## wurtzite AlP (P63mc), (10-10) surface, 16.7 Å film
r2SCAN+D4 results
EA: 3.75 eV